First-principles data

PdAsP (Cc) by GGA-PBE (remark: doubtful: it includes the strain energy of another functional's geometry) -> mixing energy relative to PdAs2 and PdP2 in the C2/c structure 20.43 meV/atom